First-principles data

When the (112̄0) face of rhombohedral Zr₂W₂C₃ (No. 166) (6.3 Å slab) is calculated with HSE06 hybrid DFT, the near-Fermi-level density of states (DOS, window half-width ≈ 0.2 eV) is 0.400 states/eV per atom.
We ran HSE06 hybrid DFT on tetragonal CaAg₂Ga₂ (No. 129) and found that its near-Fermi-level density of states (DOS, window half-width ≈ 0.2 eV) is 0.373 states/eV per atom.
When tetragonal Ca₃Pd₂Au (No. 123) is calculated with HSE06 hybrid DFT (remark: doubtful), the near-Fermi-level density of states (DOS, window half-width ≈ 0.2 eV) is 0.338 states/eV per atom.
We ran r²SCAN+SOC on the (100) face of tetragonal IrRh₃ (No. 139) (9.5 Å slab) (remark: doubtful) and found that its near-Fermi-level density of states (DOS, window half-width ≈ 0.2 eV) is 1.371 states/eV per atom.
We ran optPBE-vdW on a (100) film of MgHfBi (about 11 Å thick ({110} on the underlying tetragonal axes), with Hg for the outermost Mg) and found that its near-Fermi-level density of states (DOS, window half-width ≈ 0.2 eV) is 0.402 states/eV per atom.
We ran r²SCAN+SOC on the (111) face of cubic Rh₃Ga (No. 221) (13.1 Å slab) and found that its near-Fermi-level density of states (DOS, window half-width ≈ 0.2 eV) is 1.153 states/eV per atom.
We ran DFT (PBEsol) on the (11-20) surface of RuCu2Al6 (P-3m1) (8.1 Å film) and found that its near-Fermi-level density of states (DOS, window half-width ≈ 0.2 eV) is 0.465 states/eV per atom.
We ran r²SCAN+SOC on monoclinic Sr₂N₂Cl (No. 15) and found that its near-Fermi-level density of states (DOS, window half-width ≈ 0.2 eV) is 0.401 states/eV per atom.
When a (10-11) film of Mg8Ag6Sn (about 13 Å thick (on the ordered crystal's own axes), with Li for the outermost Ag) is calculated with DFT (PBEsol), the near-Fermi-level density of states (DOS, window half-width ≈ 0.2 eV) is 0.406 states/eV per atom.
When the (110) face of tetragonal LaScPd₂ (No. 123) (7.2 Å slab) is calculated with HSE06 hybrid DFT, the near-Fermi-level density of states (DOS, window half-width ≈ 0.2 eV) is 0.544 states/eV per atom.
When the (110) face of tetragonal Zr₄CN (No. 109) (10.8 Å slab) is calculated with v2-sregTM, the near-Fermi-level density of states (DOS, window half-width ≈ 0.2 eV) is 0.713 states/eV per atom.
When the (101̄0) face of hexagonal Mg₂PdGa₃ (No. 194) (13.6 Å slab) is calculated with HSE06 hybrid DFT, the near-Fermi-level density of states (DOS, window half-width ≈ 0.2 eV) is 0.223 states/eV per atom.
When monoclinic CuInGa₃ (No. 11) is calculated with DFT-LDA, the near-Fermi-level density of states (DOS, window half-width ≈ 0.2 eV) is 0.320 states/eV per atom.
We ran HSE06 hybrid DFT on the (100) face of tetragonal CuO (No. 87) (3.4 Å slab) and found that its near-Fermi-level density of states (DOS, window half-width ≈ 0.2 eV) is 0.457 states/eV per atom.
When the (100) face of tetragonal CeRu₂P₂ (No. 139) (6.0 Å slab) is calculated with r2SCAN meta-GGA (remark: doubtful: the cell's symmetry or starting geometry may have kept it from a lower structure), the near-Fermi-level density of states (DOS, window half-width ≈ 0.2 eV) is 1.307 states/eV per atom.
When the (100) surface of Zr3TiMo2N6 (C2/m) (15.5 Å film) is calculated with HSE06 hybrid DFT, the near-Fermi-level density of states (DOS, window half-width ≈ 0.2 eV) is 0.409 states/eV per atom.
We ran DFT (PBEsol) on half-Heusler ErAuSn and found that its near-Fermi-level density of states (DOS, window half-width ≈ 0.2 eV) is 2.791 states/eV per atom, its Fermi-surface average of vF is 0.705 10⁵ m/s, its spin polarization P close to the Fermi level is -90.06 % and its maximum spin magnetic moment on a single atom is 2.588 Bohr magnetons.
When the (110) face of orthorhombic Ba₃Au (No. 63) (4.2 Å slab) is calculated with r²SCAN+rVV10 (remark: doubtful), the near-Fermi-level density of states (DOS, window half-width ≈ 0.2 eV) is 1.271 states/eV per atom.
When tetragonal NbRhAl₂ (No. 123) is calculated with DFT-LDA, the near-Fermi-level density of states (DOS, window half-width ≈ 0.2 eV) is 0.405 states/eV per atom and the Fermi-surface average of vF is 4.657 10⁵ m/s.
We ran HSE06 hybrid DFT on a (10-11) film of Ti₄Mo₃ (~11 Å thick ({433} of the parent cubic lattice), outermost Ti replaced by Nb) and found that its near-Fermi-level density of states (DOS, window half-width ≈ 0.2 eV) is 0.939 states/eV per atom.
We ran HSE06 hybrid DFT on tetragonal V₄Pt₅Au (No. 123) and found that its near-Fermi-level density of states (DOS, window half-width ≈ 0.2 eV) is 0.468 states/eV per atom.
We ran HSE06 hybrid DFT on a (110) film of PdAl2 (about 15 Å thick, with Ga for the outermost Al) and found that its near-Fermi-level density of states (DOS, window half-width ≈ 0.2 eV) is 0.328 states/eV per atom.
When tetragonal CoNi₂Al₂ (No. 139) is calculated with DFT (PBEsol) (remark: doubtful), the near-Fermi-level density of states (DOS, window half-width ≈ 0.2 eV) is 0.510 states/eV per atom.
When the (010) face of orthorhombic PdCu₅Zn₆ (No. 65) (17.2 Å slab) is calculated with DFT (PBEsol), the near-Fermi-level density of states (DOS, window half-width ≈ 0.2 eV) is 0.320 states/eV per atom.